Calculated properties

ordered Zr0.5Ti0.5N (#123), under 6 GPa
functional: PET-OMAD-S (machine-learned potential)
frequency of the lowest Γ-point optical mode (negative values denote imaginary frequencies): 231.8 cm^-1

ordered AgCl0.5Br0.5 (#166), +3% biaxial strain in (0001), no Poisson relaxation
functional: PBE
frequency of the lowest Γ-point optical mode (negative values denote imaginary frequencies): -44.48 cm^-1